DFT results

Compound	Symmetry	System	Method	Remark	Magnetization M [μB per atom]
CoFe2Rh	P4/mmm, #123	-	PW91	-	2.11
C2Cr3Mn3Zn2	P4mm, #99	-	revPBE	-	1.19
AuMn	C2/m, #12	-0.5% biaxial strain in the (100) plane	DFT (PBE)	-	0.00
Cu5FeO4	Aea2, #41	-	PBE+U	-	0.00
CrPS4	C2/m, #12	-1.5% biaxial strain in the (001) plane	RPBE	-	0.50
MoReS4	P-6m2, #187	at 1 GPa	rev-vdW-DF2	-	0.00
ordered NiCl1.5Br0.5	C2/m, #12	-	DFT-LDA	-	0.67
AgMnO2	P6_3/mmc, #194	-	DFT (PBEsol)	not the ground state; doubtful: the run may have ended in a false, metastable or unconverged electronic or spin state	0.96
Sr2CaFeO4	Pmmm	-	DFT (PBE)	-	0.42
CrO3Pt	R-3, #148	-	DFT (r2SCAN)	-	0.00
BiCoO6V	P4_2nm, #102	-	PBE+U	-	0.56
Mn2CoPd	P-6m2	-	DFT (PBE)	not the ground state	2.31